Formula & Symmetry & Method & Remark & Formation energy per atom [eV/atom] \\
\hline
ordered Ag$_{3}$Ta$_{0.5}$Nb$_{0.5}$S$_{4}$ & P$\bar{4}$m2 & AM05 & - & -0.5 \\
Y$_{2}$ZrP$_{3}$ & I4/mmm & PET-OMAD-S (machine-learned potential) & - & -1.6 \\
Sc$_{2}$TiZn & P4/mmm & DFT (PBEsol) & - & -0.1 \\
ordered Zr$_{0.5}$Ti$_{0.5}$TaB$_{2}$ & Pmm2 & HSE06 hybrid DFT & doubtful: it includes the strain energy of another functional's geometry & -0.9 \\
CrNiSe$_{2}$ & P$\bar{3}$1m & DFT (PBEsol) & not the ground state & -0.3 \\
ordered FeSi$_{0.5}$Ge$_{0.5}$ & P4/mmm & PET-OMat-S (machine-learned potential) & - & -0.2 \\
NaZnP & P4/nmm & DFT (PBEsol) & - & -0.4 \\
NbPt2 & I4/mmm & vdW-DF & - & -0.7 \\
InBi & P63mc & HSE06 hybrid DFT & doubtful: it includes the strain energy of another functional's geometry & -0.1 \\
ZrPtSe$_{2}$Te$_{2}$ & P3m1 & RPA@r2SCAN & - & -0.8 \\
YNb$_{2}$B$_{6}$ & P6/mmm & MACE-MPA-0 (machine-learned potential) & - & -0.7 \\
AuCuGa$_{2}$TeSe$_{3}$ & Cm & r2SCAN meta-GGA & - & -0.4 \\
ordered Al$_{0.2}$Sc$_{0.4}$In$_{0.4}$N & Imm2 & BLYP & doubtful: it includes the strain energy of another functional's geometry & -0.9 \\
Cs$_{2}$POF$_{5}$ & I4mm & DFT-LDA & - & -2.9 \\
SrAgGaGe2 & I-4m2 & PET-MAD-S 1.6 (machine-learned potential) & - & -0.4 \\
Rb$_{2}$AgAsF$_{6}$ & Fm$\bar{3}$m & HSE06 hybrid DFT & doubtful: it includes the strain energy of another functional's geometry & -2.2 \\